Simulation summary

PbTi3O7 in P21/m was studied in r2SCAN, where its percent change of axes for 1 percent of volume (a) equals 0.40, its percent change of axes for 1 percent of volume (b) equals 0.16 and its percent change of axes for 1 percent of volume (c) equals 0.44.